Simulation summary

Crystal & Symmetry & System & Functional & Mean atomic volume [A^3/atom] \\
\hline
Ag2ZnGeTe4 & I-42m & - & PBEsol & 29.9 \\
GeSi$_{4}$C$_{2}$ & R3m, #160 & +0.5% biaxial strain parallel to (0001) & PBEsol & 14.2 \\
InTe$_{2}$ & Cmcm, #63 & - & HSE06+D3(BJ) & 28.6 \\
IrPt2PdSi4 & Pm & -1% biaxial strain in the (010) plane & r2SCAN & 14.7 \\
SnCdAsP & Ama2, #40 & C2 configuration, 58% heteroatomic pairs & PBEsol & 26.5 \\
PbCo$_{2}$Mn & Fm$\bar{3}$m, #225 & - & OFR2 & 13.6 \\
CsKPH5 & Cm & - & SCAN & 18.8 \\
Ni$_{3}$IrZr$_{2}$Si$_{4}$ & P$\bar{4}$m2, #115 & - & PBEsol & 13.8 \\
In$_{4}$BPAs$_{4}$ & Imm2, #44 & - & GFN1-xTB (tight binding) & 24.2 \\
Cr$_{3}$Nb$_{3}$Ge$_{2}$ & R32, #155 & - & r2SCAN & 14.4 \\
Fe$_{2}$La$_{2}$O$_{3}$S$_{2}$ & I4/mmm, #139 & -2.4% [110] uniaxial strain & r2SCAN & 16.1 \\
Sc$_{3}$As$_{2}$S & P6$_{3}$/mmc, #194 & - & PBEsol & 19.2 \\
Rb$_2$KCu$_3$Bi$_2$ & R-3m & - & HSE06 & 32.8 \\
Bi$_{2}$AgS$_{3}$F & P2$_{1}$/m, #11 & - & r2SCAN & 21.8 \\
SnPd$_{5}$Mg & P4/mmm, #123 & - & HISS & 16.9 \\
PtRu$_{5}$Nb$_{4}$ & C2/m, #12 & - & HSE06 & 15.3 \\